First-principles data

DFT (r2SCAN) predicts that ordered MgSe0.5Te0.5 (space group I-42d) (remark: without LO-TO splitting) has a highest-frequency Γ mode without LO–TO splitting of 306 cm⁻¹.

DFT (r2SCAN) gives PdAuNiSn2 (space group P3m1) (+1% biaxial strain in the (10-10) plane) (remark: without LO-TO splitting) a highest-frequency Γ mode without LO–TO splitting of 207 cm⁻¹.

DFT (r2SCAN) predicts that ZnCd2Al3Bi3Se3 (space group Cm) (on the lattice of ZnCd2Al3Bi3Te3) (remark: without LO-TO splitting) has a highest-frequency Γ mode without LO–TO splitting of 301 cm⁻¹.

PET-MAD-S 1.6 (machine-learned potential) gives Pd2InF8 (space group C2/m) (-0.5% uniaxial strain along [010]) (remark: without LO-TO splitting) a highest-frequency Γ mode without LO–TO splitting of 586 cm⁻¹.

DFT (PBEsol) gives Cu3AlS4 (space group I-42m) (+0.75% uniaxial strain along [001]) (remark: without LO-TO splitting) a highest-frequency Γ mode without LO–TO splitting of 424 cm⁻¹.

hybrid DFT (HSE06) gives Ba2SiS4 (space group P21/m) (remark: without LO-TO splitting) a highest-frequency Γ mode without LO–TO splitting of 542 cm⁻¹.

SevenNet-0 (machine-learned potential) gives CoPt (space group P4/nmm) (on the lattice of RuPt) (remark: without LO-TO splitting) a highest-frequency Γ mode without LO–TO splitting of 183 cm⁻¹.

DFT (PBEsol) gives ordered In0.6Ga0.4As0.2Sb0.8 (space group R3m) (remark: without LO-TO splitting) a highest-frequency Γ mode without LO–TO splitting of 236 cm⁻¹.